First-principles data

We ran PET-MAD-S 1.6 (machine-learned potential) on Cd6SeTe5 (space group Cm, #8) and found that its shear modulus (Hill average) is 13.02 GPa, its Young's modulus (Hill average) is 35.15 GPa, its Poisson's ratio (Hill average) is 0.350, its longitudinal speed of sound in a polycrystal is 3.161 km/s, its transverse speed of sound in a polycrystal is 1.519 km/s and its elastic Debye temperature is 156.7 K. We ran WC on CoGe2Si2W (space group P4/mmm, #123) (keeping the WMoGe2Si2 lattice) and found that its density of states within about 0.2 eV of the Fermi level is 0.390 states/eV per atom. We ran RPBE on a sheet of HfSe3TeZr (remark: doubtful) and found that its work function is 4.78 eV. We ran LDA on HfN (space group P6_3/mmc, #194) (at a pressure of 10 GPa) (remark: doubtful) and found that its mean Fermi velocity is 5.160 10⁵ m/s. When CrNaO6Sn2 (space group C2/c, #15) is calculated with PBE+U, the volume is 13.1 Å³ per atom. We ran PBE on BaNiSnTe4 (space group I-4) (-0.75% biaxial strain in the (001) plane) and found that its lattice constant a is 9.030 Å, its lattice constant c is 5.478 Å, its density is 6.135 g/cm³, its mean distance to the nearest neighbour is 2.753 Å, its shortest distance from Ni to its first shell of neighbours is 2.564 Å and its longest distance from Ni to its first shell of neighbours is 2.739 Å. We ran PBE on CdLi2O4Si (space group C2/m, #12) (+2.4% biaxial strain parallel to (001), zero out-of-plane strain) and found that its calculated band gap is 2.11 eV. When HgTe (space group F-43m) is calculated with SevenNet-0 (machine-learned potential), the longitudinal speed of sound in a polycrystal is 2.446 km/s, the transverse speed of sound in a polycrystal is 1.077 km/s and the elastic Debye temperature is 108.6 K. When it is measured, the longitudinal speed of sound is 2.76 km/s (298 K) and the Debye temperature is 138 K.